crystal, space group, case, method, remark, surface energy σ [J m⁻²]
orthorhombic Ni4GeSi, Pmn2_1, "(100) surface plane, 3.7 Å slab", DFT (PBEsol), -, 2.0
hexagonal TiHfN2, P-6m2, "(11-20) surface plane, 6.1 Å slab", DFT (PBE), -, 2.5
tetragonal Al4CuAu, I422, "(100) surface plane, 6.1 Å slab", DFT (PBE), doubtful: it includes the strain energy of another functional's geometry, 1.1
SiGeO4, P21, "(100) surface, 4.4 Å film", PET-OMAD-S (machine-learned potential), -, 0.5
monoclinic CaBa2B2O6, C2/m, "(100) surface plane, 4.2 Å slab", DFT (PBEsol), -, 0.9
2H-NbLiS2, -, "(10-10) surface plane, 5.8 Å slab", DFT (PBEsol), -, 1.5
In3AlGaN2As3, Cm, "(010) surface, 3.9 Å film", PET-OMat-S+D3(BJ) (machine-learned potential), -, 0.6
tetragonal CoLiO2, P4/mmm, "(110) surface plane, 6.3 Å slab", DFT (PBE), -, 0.3